With DFT-LDA, we obtain for Br$_{Te}$ in Li1 Na1 Te1 (Pnma) (1/8 substitution) a calculated largest gap near E$_F$ of 1.908 eV and a calculated energy gap between occupied and unoccupied states of 0.000 eV.
With vdW-DF2, we obtain for a (10$\bar{1}$0)-oriented surface of Ag3 Ca2 Mg1 (P$\bar{3}$m1) (film thickness 4.3 Å) (remark: doubtful) an E$_{vac}$ − E$_F$ of 2.79 eV.